At the optB88-vdW level, Rb2PdF2I2 in Pmm2 shows a CBM effective mass of 0.79 m₀.
At the LDA level, CsRb₂WO₃F₃ in #146 shows a CBM effective mass of 2.92 m₀.
According to GGA-PBEsol, Sr2AuO2Br in R-3m has a CBM effective mass of 0.59 m₀.
According to HISS, BeSiP₂ in #33 has a CBM effective mass of 0.32 m₀.
At the MS1 level, Ga₅AlP₄Sb₂ in #25 (remark: doubtful) shows a CBM effective mass of 0.15 m₀.
According to rev-vdW-DF2, Ba₂MgS₂BrCl in #107 (remark: doubtful: the cell isn't fully relaxed) has a CBM effective mass of 0.40 m₀.
According to MS-B86bl, SrCa5Se6 in C2/m (remark: doubtful) has a CBM effective mass of 0.41 m₀.
According to HSE06, Pb₅HgSe₆ in #12 has a CBM effective mass of 0.18 m₀.
At the r²SCAN level, YScF₆ in #225 (remark: doubtful) shows a CBM effective mass of 2.11 m₀.
At the r²SCAN level, BaPb2S3 in P-3m1 shows a CBM effective mass of 0.27 m₀.
At the r²SCAN level, PbMg₄Te₂Se₃ in #8 shows a CBM effective mass of 0.74 m₀.
According to GGA-PBEsol, Na2Ag2ThS4 in C2/m has a CBM effective mass of 0.31 m₀.
At the r²SCAN level, ZnScAlSSe₃ in #1 shows a CBM effective mass of 0.83 m₀.
At the mBJ level, LuGeNO₂ in #74 shows a CBM effective mass of 0.72 m₀.
At the r²SCAN level, Cd5ZnSTe5 in P3m1 shows a CBM effective mass of 0.12 m₀.
At the GGA-PBEsol level, SrCa₄Bi₂O₂ in #25 shows a CBM effective mass of 0.15 m₀.